Calculated properties

r2SCAN+U gives La3Cu2AmO8 (P4mm, No. 99) a D(E_F) with spin-orbit interaction of 0.38 per eV per atom.